Simulation summary

## Ga substituting for As near the interface of Al2O3 on In0.5Ga0.5As(110), d = 9.1 Å from interface 2 on the In0.5Ga0.5As side, lower In0.5Ga0.5As (110) face contacting Al2O3, 2×Ga + 2×In coordination
HISS results
remark: one site in one model; one charge is only metastable; the same calculation in HSE06 missed its lab check
+2/+1 CTL relative to the In0.5Ga0.5As VBM: -0.18 eV